[r2SCAN+U+rVV10] CsFeI3 (space group C2/c): sizes of spin moments (with spin-orbit coupling, Fe) = 3.63 μB